| Formula | Symmetry | Case | Theory | Energy relative to the unstrained cell [meV/atom] | Mean in-plane stress, positive in tension [GPa] |
|---|---|---|---|---|---|
| C₆H₁₄AgN₄O₁₂ | No. 2 | +2% biaxial (001) strain at constant perpendicular cell length | r2SCAN+D3(BJ) | 1.268 | 1.046 |